Relaxed structures from a DFT study of interstitial H near the interface of pseudomorphic Al0.5Ga0.5N on GaN(0001)

They can include metastable forms and reference structures, such as a clean host or a free molecule. Learned potentials proposed many of the starting structures, and made any amorphous part.

A periodic cell (Al40Ga120HN160, charge -1), relaxed in r2SCAN:
321
Lattice="12.7344 0 0 0 11.0283 0 0 0 25.6158" pbc="T T T"
N 3.175 1.836 0.674
N 6.365 1.841 0.716
N 9.548 1.837 0.674
N 12.732 1.835 0.729
N 1.586 4.589 0.682
N 4.769 4.598 0.72
N 7.958 4.596 0.675
N 11.14 4.591 0.728
N 3.18 7.346 0.719
N 6.362 7.347 0.671
N 9.55 7.346 0.719
N 12.729 7.347 0.68
N 1.586 10.111 0.719
N 4.767 10.105 0.669
N 7.96 10.107 0.715
N 11.141 10.109 0.674
Ga 4.765 0.915 1.332
Ga 7.961 0.921 1.344
Ga 11.131 0.914 1.347
Ga 3.176 3.668 1.347
Ga 6.369 3.686 1.342
Ga 9.539 3.668 1.348
Ga 1.583 6.425 1.343
Ga 7.948 6.431 1.345
Ga 3.179 9.188 1.34
Ga 6.358 9.184 1.331
Ga 9.558 9.188 1.34
Ga 12.725 9.185 1.341
Ga 1.596 0.921 1.36
Ga 0.002 3.674 1.359
Ga 4.779 6.437 1.357
Ga 11.144 6.431 1.355
N 1.594 0.919 3.31
N 4.771 0.917 3.276
N 7.955 0.919 3.283
N 11.132 0.917 3.303
N 3.182 3.668 3.303
N 6.365 3.698 3.28
N 9.54 3.668 3.303
N 12.732 3.67 3.308
N 1.585 6.422 3.297
N 4.776 6.442 3.306
N 7.95 6.44 3.299
N 11.142 6.424 3.305
N 3.165 9.18 3.278
N 6.361 9.19 3.274
N 9.566 9.18 3.278
N 12.729 9.183 3.295
Ga 12.729 1.829 3.945
Ga 6.362 1.854 3.908
Ga 1.592 4.585 3.946
Ga 4.773 4.601 3.939
Ga 7.953 4.602 3.943
Ga 11.135 4.584 3.942
Ga 12.731 7.346 3.941
Ga 3.177 7.35 3.936
Ga 9.548 7.35 3.936
Ga 1.587 10.104 3.936
Ga 4.759 10.101 3.911
Ga 7.967 10.1 3.907
Ga 11.139 10.105 3.939
Ga 3.197 1.828 3.964
Ga 9.531 1.828 3.965
Ga 6.364 7.372 3.963
N 6.362 1.926 5.823
N 4.698 10.067 5.824
N 8.028 10.065 5.821
N 3.215 1.817 5.914
N 9.511 1.816 5.915
N 12.73 1.826 5.9
N 1.59 4.578 5.9
N 4.764 4.62 5.894
N 7.962 4.62 5.896
N 11.136 4.578 5.898
N 3.165 7.338 5.891
N 9.561 7.338 5.891
N 12.731 7.341 5.897
N 6.363 7.397 5.914
N 1.573 10.105 5.891
N 11.153 10.105 5.893
Ga 1.607 0.916 6.528
Ga 11.118 0.917 6.528
Ga 3.195 3.657 6.528
Ga 6.362 3.703 6.513
Ga 9.531 3.656 6.528
Ga 12.73 3.662 6.53
Ga 1.588 6.417 6.528
Ga 11.138 6.417 6.528
Ga 4.78 6.458 6.529
Ga 7.946 6.459 6.529
Ga 3.161 9.179 6.514
Ga 9.564 9.178 6.513
Ga 12.73 9.185 6.529
Ga 4.878 0.858 6.561
Ga 7.846 0.856 6.561
Ga 6.364 9.314 6.561
H 6.365 0.001 7.193
N 1.581 0.917 8.492
N 4.73 0.941 8.543
N 7.996 0.941 8.548
N 11.145 0.917 8.49
N 3.171 3.679 8.49
N 6.362 3.67 8.484
N 9.554 3.679 8.49
N 12.73 3.674 8.493
N 1.586 6.434 8.488
N 4.767 6.422 8.494
N 7.959 6.422 8.491
N 11.139 6.433 8.49
N 6.363 9.14 8.544
N 3.181 9.189 8.484
N 9.544 9.189 8.484
N 12.73 9.188 8.489
Ga 3.161 1.846 9.133
Ga 6.362 1.824 9.121
Ga 9.567 1.847 9.134
Ga 12.729 1.833 9.118
Ga 1.588 4.597 9.116
Ga 4.769 4.585 9.116
Ga 7.957 4.586 9.113
Ga 11.138 4.596 9.119
Ga 6.364 7.327 9.134
Ga 3.182 7.352 9.116
Ga 9.542 7.352 9.116
Ga 12.731 7.353 9.115
Ga 1.591 10.107 9.116
Ga 4.782 10.113 9.118
Ga 7.944 10.112 9.121
Ga 11.135 10.108 9.114
N 3.17 1.843 11.097
N 6.36 1.836 11.093
N 9.56 1.843 11.098
N 12.728 1.835 11.085
N 1.587 4.596 11.079
N 4.766 4.588 11.084
N 7.958 4.59 11.078
N 11.137 4.594 11.084
N 3.176 7.348 11.083
N 6.365 7.337 11.098
N 9.544 7.348 11.083
N 12.732 7.352 11.077
N 1.585 10.106 11.083
N 4.771 10.106 11.087
N 7.954 10.104 11.093
N 11.14 10.108 11.078
Ga 1.585 0.917 11.711
Ga 4.766 0.917 11.712
Ga 7.959 0.919 11.701
Ga 11.14 0.915 11.722
Ga 3.174 3.675 11.721
Ga 6.364 3.673 11.706
Ga 9.547 3.676 11.721
Ga 12.731 3.675 11.705
Ga 1.585 6.431 11.714
Ga 4.769 6.426 11.709
Ga 7.955 6.424 11.72
Ga 11.14 6.434 11.704
Ga 3.181 9.189 11.705
Ga 6.361 9.182 11.712
Ga 9.547 9.189 11.706
Ga 12.728 9.188 11.713
N 1.617 0.933 13.668
N 4.739 0.899 13.688
N 7.987 0.935 13.664
N 11.109 0.897 13.692
N 0.027 3.692 13.664
N 3.147 3.658 13.692
N 6.394 3.694 13.666
N 9.516 3.658 13.692
N 1.555 6.413 13.687
N 4.8 6.448 13.667
N 7.926 6.411 13.691
N 11.171 6.449 13.663
N 3.209 9.205 13.665
N 6.332 9.168 13.688
N 9.58 9.205 13.665
N 12.699 9.169 13.686
Al 3.179 1.836 14.263
Ga 6.364 1.836 14.272
Al 9.547 1.836 14.263
Ga 12.731 1.837 14.278
Al 1.587 4.594 14.265
Ga 4.772 4.593 14.278
Al 7.955 4.593 14.267
Ga 11.14 4.595 14.276
Al 6.363 7.349 14.261
Ga 3.179 7.35 14.276
Ga 9.548 7.35 14.276
Al 12.73 7.35 14.263
Ga 1.588 10.106 14.276
Al 4.771 10.107 14.261
Ga 7.955 10.108 14.272
Al 11.139 10.106 14.265
N 3.146 1.817 16.161
N 9.514 1.817 16.161
N 0.025 1.854 16.239
N 6.392 1.853 16.236
N 1.554 4.574 16.162
N 4.801 4.609 16.239
N 7.922 4.573 16.164
N 11.169 4.611 16.238
N 6.33 7.33 16.161
N 12.697 7.331 16.161
N 3.208 7.367 16.238
N 9.577 7.367 16.238
N 1.617 10.123 16.238
N 4.737 10.087 16.16
N 7.985 10.124 16.236
N 11.106 10.087 16.162
Al 1.592 0.919 16.798
Ga 4.763 0.912 16.801
Al 7.959 0.919 16.797
Ga 11.13 0.912 16.802
Al 0 3.677 16.8
Ga 3.171 3.669 16.802
Al 6.367 3.675 16.799
Ga 9.539 3.669 16.802
Ga 1.579 6.426 16.803
Al 4.775 6.433 16.798
Ga 7.947 6.426 16.802
Al 11.143 6.433 16.799
Al 3.184 9.19 16.798
Ga 6.355 9.183 16.8
Al 9.55 9.19 16.798
Ga 12.722 9.183 16.803
N 1.622 0.937 18.693
N 7.99 0.937 18.692
N 0.031 3.694 18.693
N 6.398 3.694 18.693
N 4.806 6.451 18.692
N 11.174 6.451 18.693
N 3.214 9.208 18.692
N 9.582 9.208 18.692
N 4.739 0.898 18.762
N 11.106 0.898 18.763
N 3.147 3.655 18.763
N 9.515 3.655 18.763
N 1.555 6.412 18.763
N 7.923 6.412 18.762
N 6.331 9.169 18.761
N 12.698 9.169 18.763
Ga 0.003 1.84 19.332
Al 3.175 1.833 19.331
Ga 6.37 1.84 19.331
Al 9.542 1.833 19.331
Al 1.583 4.59 19.332
Ga 4.778 4.597 19.331
Al 7.95 4.59 19.33
Ga 11.146 4.597 19.333
Al 6.358 7.347 19.329
Al 12.726 7.347 19.332
Ga 3.187 7.354 19.332
Ga 9.554 7.354 19.332
Ga 1.595 10.111 19.332
Al 4.767 10.104 19.33
Ga 7.962 10.111 19.331
Al 11.134 10.104 19.331
N 3.143 1.815 21.221
N 9.511 1.815 21.221
N 1.551 4.572 21.223
N 7.92 4.572 21.221
N 6.327 7.329 21.22
N 12.695 7.328 21.222
N 4.735 10.086 21.221
N 11.103 10.086 21.222
N 0.027 1.854 21.292
N 6.394 1.854 21.291
N 4.802 4.611 21.291
N 11.17 4.61 21.293
N 3.21 7.367 21.291
N 9.579 7.367 21.292
N 1.619 10.125 21.292
N 7.987 10.125 21.291
Al 1.592 0.92 21.864
Ga 4.762 0.912 21.862
Al 7.96 0.92 21.863
Ga 11.13 0.912 21.863
Al 0 3.676 21.867
Ga 3.17 3.668 21.863
Al 6.367 3.677 21.864
Ga 9.538 3.668 21.863
Ga 1.578 6.425 21.865
Al 4.776 6.433 21.862
Ga 7.946 6.425 21.861
Al 11.143 6.433 21.866
Al 3.183 9.19 21.863
Ga 6.354 9.182 21.861
Al 9.552 9.19 21.864
Ga 12.721 9.182 21.863
N 1.623 0.938 23.755
N 4.736 0.898 23.816
N 7.992 0.939 23.753
N 11.105 0.897 23.818
N 0.032 3.693 23.759
N 3.144 3.654 23.818
N 6.399 3.697 23.755
N 9.513 3.654 23.818
N 1.552 6.409 23.82
N 7.921 6.411 23.815
N 11.176 6.45 23.757
N 4.807 6.452 23.753
N 3.214 9.208 23.755
N 6.329 9.168 23.815
N 9.585 9.208 23.755
N 12.696 9.166 23.818
Ga 0.001 1.838 24.397
Al 3.175 1.835 24.398
Ga 6.368 1.84 24.388
Al 9.545 1.835 24.398
Al 1.585 4.589 24.403
Ga 4.774 4.598 24.391
Al 7.954 4.593 24.398
Ga 11.144 4.594 24.396
Al 6.36 7.347 24.396
Al 12.727 7.347 24.401
Ga 3.185 7.351 24.39
Ga 9.552 7.351 24.39
Ga 1.591 10.111 24.39
Al 4.768 10.105 24.395
Ga 7.961 10.11 24.387
Al 11.137 10.106 24.398

A periodic cell (Al40Ga120HN160, net moment 1 μB), relaxed in r2SCAN:
321
Lattice="12.7344 0 0 0 11.0283 0 0 0 25.6158" pbc="T T T"
N 3.181 1.844 0.663
N 6.375 1.843 0.712
N 9.548 1.839 0.673
N 12.729 1.843 0.712
N 1.587 4.589 0.666
N 4.778 4.591 0.711
N 7.959 4.595 0.672
N 11.142 4.597 0.718
N 6.372 7.349 0.663
N 12.725 7.349 0.663
N 3.185 7.355 0.735
N 9.552 7.355 0.717
N 1.594 10.11 0.734
N 4.771 10.108 0.687
N 7.965 10.115 0.712
N 11.135 10.113 0.666
Ga 1.593 0.94 1.319
Ga 4.772 0.934 1.307
Ga 7.966 0.924 1.34
Ga 11.134 0.918 1.328
Ga 0 3.68 1.339
Ga 3.178 3.677 1.326
Ga 6.377 3.68 1.339
Ga 9.545 3.673 1.331
Ga 1.572 6.421 1.307
Ga 4.794 6.428 1.32
Ga 7.958 6.428 1.328
Ga 11.142 6.435 1.341
Ga 3.188 9.194 1.348
Ga 6.377 9.182 1.307
Ga 9.555 9.194 1.339
Ga 12.713 9.182 1.307
N 4.778 0.948 3.265
N 7.961 0.919 3.296
N 11.139 0.917 3.288
N 1.587 0.95 3.273
N 3.181 3.68 3.287
N 6.375 3.679 3.294
N 9.548 3.675 3.289
N 12.728 3.679 3.294
N 1.566 6.415 3.265
N 4.8 6.417 3.272
N 7.96 6.432 3.288
N 11.14 6.434 3.296
N 6.391 9.179 3.264
N 9.552 9.19 3.294
N 12.705 9.179 3.265
N 3.185 9.192 3.369
Ga 3.182 7.265 3.84
Ga 1.515 10.153 3.84
Ga 4.851 10.155 3.844
Ga 3.184 1.846 3.926
Ga 6.378 1.849 3.928
Ga 9.551 1.841 3.933
Ga 12.721 1.848 3.929
Ga 1.584 4.584 3.931
Ga 4.782 4.583 3.928
Ga 7.964 4.598 3.933
Ga 11.136 4.597 3.929
Ga 6.375 7.349 3.927
Ga 12.726 7.349 3.927
Ga 9.549 7.352 3.929
Ga 7.97 10.111 3.929
Ga 11.13 10.112 3.932
N 3.182 7.308 5.829
Ga 3.183 9.191 5.837
N 1.551 10.133 5.829
N 4.813 10.133 5.831
N -0.001 1.838 5.887
N 3.182 1.836 5.885
N 6.364 1.839 5.887
N 9.55 1.839 5.889
N 1.59 4.596 5.889
N 4.774 4.596 5.887
N 7.958 4.597 5.889
N 11.14 4.597 5.887
N 0.002 7.355 5.885
N 6.363 7.355 5.885
N 9.549 7.353 5.887
N 7.956 10.108 5.887
N 11.142 10.109 5.889
Ga 1.591 0.929 6.528
Ga 4.773 0.929 6.528
Ga 7.958 0.919 6.527
Ga 11.14 0.92 6.528
Ga 3.183 3.679 6.527
Ga 6.369 3.677 6.527
Ga 9.55 3.677 6.527
Ga 12.729 3.677 6.527
Ga 1.582 6.431 6.528
Ga 4.782 6.43 6.528
Ga 7.96 6.433 6.527
Ga 11.138 6.432 6.527
Ga 6.373 9.185 6.528
Ga 9.549 9.189 6.527
Ga 12.726 9.185 6.528
H 3.175 9.186 7.746
N 1.59 0.915 8.486
N 4.775 0.915 8.484
N 7.958 0.919 8.486
N 11.142 0.919 8.484
N 3.183 3.672 8.484
N 6.367 3.677 8.485
N 9.55 3.678 8.483
N 12.732 3.677 8.485
N 1.595 6.435 8.484
N 4.77 6.434 8.486
N 7.955 6.436 8.483
N 11.144 6.436 8.486
N 0.003 9.193 8.484
N 6.362 9.193 8.484
N 9.549 9.189 8.485
N 3.182 9.19 8.757
Ga 3.183 1.838 9.129
Ga 6.37 1.843 9.125
Ga 9.551 1.841 9.121
Ga 12.726 1.843 9.125
Ga 1.589 4.589 9.123
Ga 4.776 4.587 9.126
Ga 7.96 4.598 9.121
Ga 11.139 4.597 9.124
Ga 0 7.353 9.128
Ga 6.367 7.353 9.128
Ga 9.548 7.351 9.124
Ga 7.963 10.11 9.125
Ga 11.136 10.111 9.122
Ga 3.181 7.285 9.193
Ga 1.532 10.142 9.192
Ga 4.832 10.143 9.188
N 3.184 1.838 11.083
N 6.362 1.838 11.084
N 9.551 1.839 11.077
N 12.73 1.838 11.084
N 1.591 4.596 11.079
N 4.772 4.594 11.085
N 7.959 4.598 11.077
N 11.138 4.595 11.083
N 3.179 7.338 11.127
N 0.002 7.355 11.082
N 6.365 7.355 11.083
N 9.546 7.351 11.083
N 1.576 10.115 11.127
N 4.786 10.117 11.121
N 7.954 10.107 11.084
N 11.143 10.11 11.078
Ga 1.589 0.932 11.733
Ga 4.774 0.929 11.743
Ga 7.959 0.92 11.712
Ga 11.138 0.918 11.723
Ga 3.18 3.677 11.726
Ga 6.369 3.678 11.713
Ga 9.547 3.675 11.721
Ga 12.731 3.678 11.713
Ga 1.579 6.425 11.743
Ga 4.784 6.427 11.733
Ga 7.957 6.432 11.724
Ga 11.14 6.434 11.713
Ga 3.183 9.191 11.732
Ga 6.374 9.186 11.743
Ga 9.55 9.191 11.713
Ga 12.72 9.186 11.743
N 1.622 0.942 13.68
N 4.743 0.905 13.704
N 7.99 0.938 13.666
N 11.11 0.901 13.691
N 0.03 3.695 13.667
N 3.151 3.659 13.693
N 6.399 3.695 13.667
N 9.518 3.658 13.689
N 1.556 6.413 13.704
N 7.927 6.416 13.691
N 4.81 6.45 13.68
N 11.173 6.452 13.667
N 3.214 9.209 13.68
N 6.338 9.171 13.703
N 9.582 9.209 13.667
N 12.699 9.171 13.703
Al 3.183 1.842 14.281
Ga 6.371 1.841 14.287
Al 9.55 1.839 14.27
Ga 12.731 1.841 14.288
Al 1.59 4.593 14.277
Ga 4.777 4.594 14.288
Al 7.959 4.596 14.271
Ga 11.142 4.597 14.282
Ga 3.184 7.351 14.29
Al 6.37 7.351 14.28
Ga 9.551 7.354 14.283
Al 12.73 7.351 14.28
Ga 1.59 10.112 14.29
Al 4.776 10.111 14.278
Ga 7.962 10.112 14.287
Al 11.139 10.111 14.276
N 3.15 1.821 16.173
N 9.517 1.82 16.165
N 0.027 1.856 16.245
N 6.397 1.856 16.244
N 1.558 4.575 16.17
N 4.804 4.612 16.246
N 7.925 4.577 16.165
N 11.171 4.613 16.241
N 6.334 7.333 16.172
N 12.699 7.333 16.172
N 3.212 7.369 16.247
N 9.579 7.37 16.242
N 1.62 10.127 16.247
N 4.742 10.091 16.171
N 7.989 10.128 16.244
N 11.107 10.091 16.169
Al 1.594 0.923 16.807
Ga 4.767 0.916 16.811
Al 7.963 0.923 16.805
Ga 11.132 0.916 16.809
Al 0.002 3.679 16.806
Ga 3.175 3.672 16.813
Al 6.371 3.679 16.806
Ga 9.542 3.672 16.807
Ga 1.582 6.429 16.811
Al 4.779 6.436 16.807
Ga 7.951 6.428 16.81
Al 11.145 6.436 16.806
Al 3.187 9.194 16.807
Ga 6.359 9.187 16.811
Al 9.554 9.193 16.806
Ga 12.724 9.187 16.811
N 1.626 0.94 18.7
N 7.993 0.94 18.698
N 0.034 3.697 18.698
N 6.402 3.697 18.698
N 4.809 6.455 18.7
N 11.177 6.454 18.698
N 3.218 9.211 18.7
N 9.585 9.211 18.698
N 4.743 0.901 18.77
N 11.109 0.901 18.768
N 3.151 3.658 18.771
N 9.518 3.658 18.765
N 1.559 6.416 18.77
N 7.926 6.415 18.768
N 6.334 9.172 18.77
N 12.701 9.172 18.77
Ga 0.006 1.843 19.334
Al 3.178 1.836 19.335
Ga 6.374 1.843 19.334
Al 9.546 1.837 19.332
Al 1.586 4.594 19.334
Ga 4.783 4.601 19.335
Al 7.954 4.593 19.332
Ga 11.148 4.6 19.333
Ga 3.19 7.358 19.336
Al 6.362 7.35 19.335
Ga 9.557 7.357 19.333
Al 12.729 7.35 19.334
Ga 1.598 10.114 19.336
Al 4.77 10.107 19.335
Ga 7.966 10.114 19.334
Al 11.137 10.107 19.334
N 3.147 1.817 21.227
N 9.514 1.819 21.222
N 1.555 4.576 21.225
N 7.923 4.575 21.223
N 6.331 7.333 21.227
N 12.698 7.333 21.227
N 4.739 10.089 21.227
N 11.107 10.089 21.224
N 0.031 1.857 21.295
N 6.397 1.857 21.295
N 4.806 4.615 21.295
N 11.172 4.614 21.293
N 3.214 7.372 21.297
N 9.581 7.371 21.293
N 1.623 10.128 21.297
N 7.989 10.128 21.295
Al 1.595 0.922 21.862
Ga 4.767 0.914 21.861
Al 7.964 0.923 21.859
Ga 11.132 0.915 21.858
Al 0.002 3.68 21.859
Ga 3.174 3.672 21.856
Al 6.372 3.68 21.859
Ga 9.541 3.672 21.86
Ga 1.583 6.429 21.861
Al 4.779 6.437 21.862
Ga 7.951 6.428 21.858
Al 11.145 6.436 21.859
Al 3.187 9.194 21.864
Ga 6.358 9.187 21.861
Al 9.554 9.193 21.859
Ga 12.725 9.187 21.861
N 1.626 0.939 23.758
N 4.742 0.899 23.821
N 7.997 0.942 23.752
N 11.106 0.901 23.815
N 0.034 3.699 23.752
N 3.148 3.658 23.813
N 6.404 3.699 23.752
N 9.516 3.657 23.817
N 1.558 6.415 23.821
N 7.926 6.413 23.815
N 4.809 6.455 23.758
N 11.176 6.454 23.752
N 3.219 9.212 23.762
N 6.332 9.173 23.821
N 9.586 9.211 23.752
N 12.7 9.173 23.821
Ga 0 1.844 24.378
Al 3.18 1.84 24.383
Ga 6.376 1.844 24.378
Al 9.547 1.839 24.391
Al 1.588 4.591 24.385
Ga 4.78 4.595 24.377
Al 7.957 4.595 24.39
Ga 11.146 4.599 24.382
Al 6.368 7.35 24.383
Al 12.727 7.35 24.384
Ga 3.188 7.357 24.387
Ga 9.555 7.356 24.382
Ga 1.597 10.113 24.387
Al 4.772 10.108 24.395
Ga 7.967 10.116 24.377
Al 11.136 10.111 24.386

A periodic cell (Al40Ga120HN160, net moment 1 μB), relaxed in r2SCAN:
321
Lattice="12.7344 0 0 0 11.0283 0 0 0 25.6158" pbc="T T T"
N 0.001 1.841 0.722
N 3.182 1.839 0.676
N 6.369 1.841 0.722
N 9.549 1.839 0.676
N 1.59 4.596 0.676
N 4.777 4.598 0.721
N 7.958 4.596 0.677
N 11.144 4.598 0.722
N 3.185 7.354 0.722
N 6.366 7.353 0.676
N 9.553 7.355 0.723
N 12.732 7.353 0.676
N 1.593 10.112 0.722
N 4.774 10.11 0.676
N 7.961 10.112 0.722
N 11.14 10.11 0.676
Ga 1.597 0.924 1.343
Ga 4.77 0.918 1.331
Ga 7.965 0.924 1.344
Ga 11.137 0.917 1.332
Ga 0.005 3.682 1.344
Ga 3.178 3.675 1.331
Ga 6.373 3.682 1.344
Ga 9.545 3.675 1.333
Ga 1.586 6.431 1.332
Ga 4.781 6.438 1.344
Ga 7.954 6.432 1.333
Ga 11.148 6.438 1.345
Ga 3.189 9.195 1.343
Ga 6.362 9.188 1.332
Ga 9.556 9.195 1.345
Ga 12.728 9.189 1.332
N 1.593 0.922 3.297
N 4.774 0.92 3.289
N 7.962 0.921 3.298
N 11.139 0.919 3.29
N 0.001 3.68 3.297
N 3.181 3.678 3.29
N 6.369 3.68 3.298
N 9.549 3.677 3.292
N 1.588 6.433 3.29
N 4.778 6.435 3.298
N 7.957 6.434 3.292
N 11.144 6.436 3.3
N 3.185 9.192 3.297
N 6.366 9.19 3.29
N 9.552 9.193 3.3
N 12.731 9.19 3.29
Ga 3.184 1.841 3.926
Ga 6.368 1.84 3.923
Ga 9.551 1.84 3.931
Ga 12.731 1.84 3.923
Ga 1.592 4.597 3.931
Ga 4.774 4.596 3.927
Ga 7.96 4.598 3.931
Ga 11.141 4.597 3.928
Ga 0.001 7.354 3.931
Ga 3.183 7.351 3.923
Ga 6.368 7.354 3.931
Ga 9.55 7.354 3.928
Ga 1.59 10.11 3.923
Ga 4.777 10.111 3.926
Ga 7.958 10.11 3.928
Ga 11.143 10.111 3.931
N 3.184 1.84 5.881
N 6.372 1.842 5.879
N 9.551 1.841 5.887
N 12.729 1.842 5.879
N 1.592 4.595 5.888
N 4.775 4.595 5.886
N 7.959 4.598 5.888
N 11.141 4.598 5.886
N 3.183 7.347 5.879
N 0 7.354 5.888
N 6.367 7.354 5.888
N 9.55 7.354 5.886
N 1.591 10.11 5.88
N 4.776 10.11 5.881
N 7.958 10.111 5.886
N 11.143 10.111 5.888
Ga 1.587 0.922 6.506
Ga 4.779 0.923 6.506
Ga 7.959 0.921 6.52
Ga 11.142 0.921 6.52
Ga 3.183 3.676 6.521
Ga 6.367 3.678 6.52
Ga 9.551 3.679 6.521
Ga 12.732 3.678 6.52
Ga 1.592 6.433 6.52
Ga 4.774 6.433 6.52
Ga 7.959 6.436 6.521
Ga 11.142 6.436 6.521
Ga 0.001 9.193 6.521
Ga 3.183 9.186 6.506
Ga 6.366 9.193 6.521
Ga 9.55 9.192 6.521
N 1.569 0.933 8.456
N 4.797 0.933 8.454
N 7.962 0.92 8.479
N 11.138 0.92 8.477
N 3.183 3.673 8.479
N 6.37 3.68 8.479
N 9.55 3.679 8.478
N 12.73 3.68 8.479
N 1.589 6.429 8.477
N 4.777 6.429 8.479
N 7.959 6.437 8.478
N 11.141 6.437 8.48
N 0.002 9.193 8.479
N 3.183 9.165 8.456
N 6.364 9.193 8.479
N 9.55 9.192 8.48
Ga 3.184 1.83 9.107
Ga 6.373 1.843 9.111
Ga 9.551 1.841 9.111
Ga 12.724 1.843 9.111
Ga 1.591 4.593 9.112
Ga 4.774 4.592 9.114
Ga 7.961 4.6 9.111
Ga 11.139 4.599 9.114
Ga 3.182 7.343 9.111
Ga 0.001 7.355 9.111
Ga 6.367 7.355 9.111
Ga 9.549 7.355 9.114
Ga 1.598 10.114 9.11
Ga 4.768 10.115 9.107
Ga 7.956 10.11 9.114
Ga 11.144 10.112 9.111
H 3.183 0.001 9.95
N 6.365 1.838 11.072
N 9.552 1.84 11.068
N 12.73 1.838 11.072
N 3.185 1.861 11.088
N 1.591 4.601 11.069
N 4.774 4.599 11.074
N 7.961 4.596 11.068
N 11.138 4.594 11.073
N 3.18 7.352 11.072
N 6.372 7.352 11.068
N 9.548 7.352 11.074
N 12.732 7.352 11.068
N 1.571 10.099 11.094
N 4.794 10.102 11.088
N 7.959 10.109 11.073
N 11.141 10.112 11.068
Ga 1.588 0.924 11.71
Ga 4.777 0.922 11.72
Ga 7.96 0.921 11.701
Ga 11.139 0.919 11.712
Ga 0 3.679 11.701
Ga 3.181 3.693 11.72
Ga 6.368 3.679 11.701
Ga 9.548 3.675 11.711
Ga 1.587 6.436 11.712
Ga 4.778 6.438 11.701
Ga 7.958 6.43 11.712
Ga 11.141 6.432 11.702
Ga 3.184 9.188 11.71
Ga 6.379 9.182 11.72
Ga 9.551 9.192 11.702
Ga 12.717 9.182 11.72
N 1.622 0.94 13.661
N 4.745 0.903 13.684
N 7.99 0.939 13.655
N 11.111 0.902 13.679
N 0.031 3.696 13.655
N 3.152 3.664 13.685
N 6.398 3.696 13.655
N 9.519 3.659 13.679
N 1.559 6.418 13.68
N 7.928 6.416 13.679
N 4.807 6.454 13.656
N 11.173 6.452 13.656
N 3.215 9.209 13.661
N 6.339 9.172 13.685
N 9.582 9.21 13.656
N 12.699 9.171 13.685
Ga -0.001 1.841 14.275
Al 3.183 1.842 14.262
Ga 6.369 1.841 14.275
Al 9.55 1.839 14.261
Al 1.59 4.598 14.263
Ga 4.778 4.599 14.275
Al 7.959 4.596 14.261
Ga 11.143 4.597 14.273
Ga 3.184 7.353 14.275
Al 6.368 7.352 14.264
Ga 9.552 7.354 14.273
Al 12.733 7.352 14.264
Ga 1.591 10.111 14.274
Al 4.777 10.11 14.262
Ga 7.962 10.112 14.276
Al 11.14 10.111 14.264
N 3.15 1.821 16.157
N 9.517 1.82 16.156
N 0.029 1.857 16.233
N 6.397 1.857 16.233
N 1.557 4.578 16.158
N 4.805 4.614 16.233
N 7.926 4.577 16.156
N 11.171 4.614 16.232
N 6.334 7.334 16.158
N 12.701 7.334 16.158
N 3.213 7.37 16.233
N 9.58 7.371 16.232
N 1.621 10.128 16.233
N 4.742 10.091 16.157
N 7.989 10.128 16.233
N 11.108 10.092 16.158
Al 1.596 0.923 16.797
Ga 4.767 0.916 16.801
Al 7.963 0.923 16.798
Ga 11.134 0.916 16.802
Al 0.003 3.68 16.798
Ga 3.175 3.673 16.802
Al 6.372 3.68 16.798
Ga 9.542 3.673 16.801
Ga 1.583 6.43 16.803
Al 4.779 6.437 16.799
Ga 7.951 6.429 16.802
Al 11.146 6.437 16.798
Al 3.187 9.194 16.797
Ga 6.359 9.187 16.802
Al 9.555 9.194 16.798
Ga 12.726 9.187 16.802
N 1.626 0.941 18.691
N 7.994 0.941 18.691
N 0.034 3.698 18.691
N 6.402 3.698 18.691
N 4.81 6.455 18.692
N 11.177 6.455 18.691
N 3.218 9.212 18.691
N 9.585 9.212 18.691
N 4.743 0.902 18.761
N 11.11 0.902 18.761
N 3.151 3.659 18.761
N 9.518 3.659 18.761
N 1.559 6.416 18.762
N 7.927 6.416 18.761
N 6.335 9.173 18.761
N 12.702 9.173 18.761
Ga 0.007 1.844 19.331
Al 3.179 1.837 19.33
Ga 6.374 1.844 19.331
Al 9.546 1.837 19.33
Al 1.587 4.594 19.33
Ga 4.783 4.601 19.331
Al 7.954 4.594 19.33
Ga 11.15 4.601 19.331
Ga 3.191 7.358 19.331
Al 6.363 7.351 19.33
Ga 9.558 7.358 19.331
Al 12.729 7.351 19.33
Ga 1.599 10.115 19.331
Al 4.771 10.108 19.33
Ga 7.966 10.115 19.331
Al 11.138 10.108 19.33
N 3.148 1.819 21.221
N 9.515 1.819 21.222
N 1.556 4.576 21.222
N 7.923 4.576 21.222
N 6.332 7.333 21.222
N 12.698 7.333 21.222
N 4.74 10.09 21.221
N 11.107 10.09 21.222
N 0.031 1.858 21.292
N 6.398 1.858 21.292
N 4.806 4.615 21.292
N 11.174 4.615 21.292
N 3.215 7.372 21.292
N 9.582 7.372 21.292
N 1.623 10.129 21.292
N 7.99 10.129 21.292
Al 1.596 0.923 21.862
Ga 4.766 0.915 21.861
Al 7.963 0.923 21.862
Ga 11.133 0.915 21.861
Al 0.004 3.68 21.862
Ga 3.175 3.672 21.861
Al 6.372 3.68 21.862
Ga 9.542 3.673 21.861
Ga 1.583 6.43 21.861
Al 4.78 6.438 21.862
Ga 7.95 6.43 21.861
Al 11.147 6.437 21.862
Al 3.188 9.195 21.862
Ga 6.358 9.187 21.861
Al 9.555 9.194 21.862
Ga 12.725 9.187 21.861
N 1.628 0.942 23.756
N 4.741 0.901 23.819
N 7.995 0.942 23.756
N 11.108 0.901 23.819
N 0.036 3.699 23.756
N 3.149 3.658 23.819
N 6.403 3.699 23.756
N 9.516 3.658 23.819
N 1.557 6.415 23.819
N 7.925 6.415 23.819
N 4.811 6.456 23.756
N 11.178 6.456 23.756
N 3.22 9.213 23.756
N 6.333 9.172 23.819
N 9.587 9.213 23.756
N 12.7 9.172 23.819
Ga 0.005 1.843 24.386
Al 3.181 1.838 24.394
Ga 6.372 1.843 24.386
Al 9.548 1.838 24.394
Al 1.589 4.595 24.394
Ga 4.78 4.6 24.386
Al 7.956 4.595 24.395
Ga 11.147 4.6 24.387
Ga 3.189 7.357 24.386
Al 6.364 7.352 24.394
Ga 9.556 7.357 24.387
Al 12.731 7.352 24.394
Ga 1.597 10.114 24.386
Al 4.773 10.109 24.394
Ga 7.964 10.114 24.386
Al 11.139 10.109 24.394
